At the r2SCAN ΔSCF on r2SCAN+rVV10 geometries level, a surface Zr atom (bonded to 5 O, and to I of the adsorbate; 0.8 Å below the adsorbate-free surface's top heavy atom) beside reacted TiI4 (split into I3Ti (on O and Zr) and I (on Zr)) on bare monoclinic ZrO2(-111) (coverage 0.75 per nm²) (remark: its lab check passed, but had no case like this; other products may be lower; less sure for a transition metal in a compound) shows a ΔEB(Zr 3d5/2) relative to the substrate line of -0.15 eV, an initial-state contribution to the Zr 3d5/2 core-level shift relative to the substrate peak of -0.22 eV and a relaxation contribution to the Zr 3d5/2 chemical shift with respect to the substrate peak of 0.07 eV.